Ag segregated at the Σ9 (114)[1-10] symmetric tilt grain boundary in bcc Mo, one solute atom per 0.84 nm² / r2SCAN (remark: only its sign was checked against measurements) / Rice-Wang ΔW_sep per solute, most favorable free-surface site on either side of the fracture (< 0 embrittling) -1.25 eV / change in work of separation per unit area (solute at its most stable site on either fracture surface) -0.24 J/m²
low-density amorphous InGaZnO4 (4.75 g/cm³), Zn atom (with a share of the trapped electrons; neighbours O at 1.92, 1.95 and 1.99 Å; nearest metal In at 2.68 Å; 1.59 Å from the defect) at an O vacancy (charge 0; the missing O was bonded to 1 In and 3 Zn; nearest metals Zn at 1.6 Å, In at 1.6 Å, Zn at 2.3 Å, Zn at 3.0 Å and Zn at 3.1 Å) / LAK ΔSCF on r2SCAN geometries (remark: not checked against measurements; a learned potential made the glass; includes a lasting rearrangement of the glass) / Zn 2p BE shift vs. mean Zn BE of the defect-free film -0.39 eV